Computed values

Task: estimate the r2SCAN result for a neutral vacant lanthanum site (14-fold site) in Mg3La4Zn (space group P4/mmm, tetragonal) (32-atom cell).
Answer: electronic DOS in a window of about ±0.4 eV centered on the Fermi energy 1.002 states/eV per atom

Q: What does PBEsol give for LaB2 (space group P6/mmm, hexagonal)?
A: The electronic DOS in a window of about ±0.4 eV centered on the Fermi energy is 0.572 states/eV per atom, the polycrystalline shear modulus in the Voigt-Reuss-Hill approximation is 79.23 GPa, the Young's modulus (Voigt–Reuss–Hill average) is 198.1 GPa, the second-order elastic constant C11 is 190.2 GPa, the second-order elastic constant C12 is 89.69 GPa and the second-order elastic constant C13 is 91.45 GPa.